DFT results

compound; space group; case; functional; remark; result
cubic GaAs (gallium monoarsenide); F-43m; [210] tensile deformation with full transverse and shear relaxation; r2SCAN meta-GGA; -; true stress at 30% elongation 14.3 GPa
cubic W (wolfram); Im-3m; strained along the (110) plane normal, no lateral cell relaxation; r2SCAN meta-GGA; -; "true stress at 18% elongation 51.2 GPa; true stress at 21% elongation 53.8 GPa"
cubic Ir (iridium); Fm-3m; stretched along [111] with all other stress components relaxed to a constant 8 GPa hydrostatic pressure, stress and strain in excess of their hydrostatic values; r2SCAN meta-GGA; -; "true stress at 1% elongation 7.05 GPa; true stress at 2.5% elongation 16.6 GPa; true stress at 5% elongation 30.2 GPa; true stress at 7.5% elongation 41.1 GPa"
cubic Cu (copper); Fm-3m; relaxed [111] tensile loading at a fixed hydrostatic pressure of −2 GPa, stress and strain measured from equilibrium at that pressure; r2SCAN meta-GGA; -; "true stress at 1% elongation 2.11 GPa; true stress at 2.5% elongation 5.13 GPa; true stress at 5% elongation 9.70 GPa; true stress at 7.5% elongation 13.5 GPa; true stress at 10% elongation 16.5 GPa"
CoSi2; Fm-3m; fluorite-type structure, in tension along [111], other stresses relaxed; r2SCAN meta-GGA; the structure may change to another form before the highest stress; "true stress at 9.4% elongation 13.2 GPa; true stress at 10% elongation 13.1 GPa; true stress at 12.5% elongation 17.3 GPa; true stress at 15% elongation 21.9 GPa; true stress at 17.5% elongation 25.9 GPa; true stress at 20% elongation 29.5 GPa"
hexagonal SiC (carborundum); P63mc; 4H polytype, uniaxial strain perpendicular to (10-10), fixed lateral lattice parameters; GGA-PBEsol; -; "true stress at 18% elongation 51.4 GPa; true stress at 19.5% elongation 50.6 GPa; true stress at 21% elongation 47.5 GPa"
CeO2; Fm-3m; fluorite-type structure, in tension along [111], other stresses relaxed; GGA-PBEsol; -; "true stress at 1% elongation 1.56 GPa; true stress at 2.5% elongation 3.75 GPa; true stress at 5% elongation 6.81 GPa; true stress at 7.5% elongation 9.17 GPa; true stress at 10% elongation 10.7 GPa; true stress at 12.5% elongation 11.7 GPa"
cubic Ge (germanium); Fd-3m; strained along the (111) plane normal, no lateral cell relaxation; r2SCAN meta-GGA; -; "true stress at 18% elongation 14.2 GPa; true stress at 19.5% elongation 14.1 GPa; true stress at 21% elongation 13.2 GPa"
cubic Rh (elemental rhodium); Fm-3m; strained along the (100) plane normal, no lateral cell relaxation; r2SCAN meta-GGA; "run without spin, though a magnetic state lies lower at the highest stress; past the first instability in r2SCAN"; true stress at 30% elongation 41.5 GPa
C; Fd-3m; in tension along [110], other stresses relaxed; r2SCAN meta-GGA; past the first instability in r2SCAN; "true stress at 20% elongation 118.1 GPa; true stress at 22.5% elongation 120.5 GPa; true stress at 25% elongation 120.6 GPa; true stress at 27.5% elongation 119.0 GPa; true stress at 30% elongation 115.2 GPa"
GaN (gallium mononitride); P63mc; ordered alloy with Sc on 1 of 4 Ga sites, wurtzite, charge-neutral Ga3ScN4 supercell, space group P3m1, Sc occupying entire (0001) planes, uniaxial tension along [0001], other stress components relaxed; RPBE; -; "true stress at 1% elongation 2.41 GPa; true stress at 2.5% elongation 6.01 GPa; true stress at 5% elongation 11.8 GPa; true stress at 7.5% elongation 17.0 GPa; true stress at 10% elongation 21.0 GPa; true stress at 12.5% elongation 23.3 GPa"
cubic TiN (titanium(III) nitride); Fm-3m; stretched along [111] with all other stress components relaxed to a constant 4 GPa hydrostatic pressure, stress and strain in excess of their hydrostatic values; GGA-PBEsol; past the first instability in r2SCAN; "true stress at 17.5% elongation 69.2 GPa; true stress at 20% elongation 77.1 GPa; true stress at 22.5% elongation 84.2 GPa; true stress at 25% elongation 90.7 GPa; true stress at 27.5% elongation 96.6 GPa; true stress at 30% elongation 101.8 GPa"
Ru; P63/mmc; in tension along [2-1-10], other stresses relaxed; r2SCAN meta-GGA; -; "true stress at 1% elongation 4.87 GPa; true stress at 2.5% elongation 11.4 GPa; true stress at 5% elongation 20.4 GPa; true stress at 7.5% elongation 26.5 GPa; true stress at 10% elongation 30.1 GPa; true stress at 12.5% elongation 30.9 GPa"
tetragonal MoSi2 (moly disilicide); I4/mmm; C11b phase, under uniaxial tensile stress along [100]; GGA-PBEsol; past the first instability in r2SCAN; "true stress at 15% elongation 36.6 GPa; true stress at 16.2% elongation 35.9 GPa; true stress at 17.5% elongation 33.7 GPa"
cubic Al (aluminium); Fm-3m; strained along the (110) plane normal, no lateral cell relaxation; RPBE; past the first instability in r2SCAN; "true stress at 36% elongation 10.2 GPa; true stress at 39% elongation 10.2 GPa; true stress at 42% elongation 10.2 GPa; true stress at 45% elongation 10.3 GPa; true stress at 48% elongation 10.3 GPa; true stress at 51% elongation 10.4 GPa"
cubic TaN (tantalum(III) nitride); Fm-3m; [111] tensile deformation with full transverse and shear relaxation; r2SCAN meta-GGA; in r2SCAN the structure is unstable, or nearly so, even before it's strained; "true stress at 45% elongation 102.6 GPa; true stress at 47.5% elongation 104.4 GPa; true stress at 50% elongation 105.3 GPa; true stress at 52.5% elongation 105.3 GPa; true stress at 55% elongation 104.6 GPa; true stress at 57.5% elongation 103.4 GPa"